crystal, space group, case, theory, result
ZrTi5N6, C2/m, (131) surface, the study of adsorption in HSE06 (starting from r²SCAN's structures), adsorption energy of H by HSE06 -0.15 eV; adsorption energy of Cl by HSE06 -2.23 eV; adsorption energy of H less that of Cl by HSE06 2.07 eV
Sb4Te3S3(010) slab, "Pmc21, no. 26", -, the study of adsorption in HSE06 (starting from r²SCAN+rVV10's structures), adsorption energy of H by HSE06 0.37 eV
HgTi3N2(10-10) slab, "P63/mmc, no. 194", -, the study of adsorption in HSE06 (starting from r²SCAN's structures), adsorption energy of H by HSE06 -1.06 eV; adsorption energy of OH by HSE06 -2.211 eV; adsorption energy of H less that of OH by HSE06 1.15 eV
ZrOsSi(101) slab, "Pnma, no. 62", -, the study of adsorption in HSE06 (starting from r²SCAN's structures), adsorption energy of H by HSE06 -1.283 eV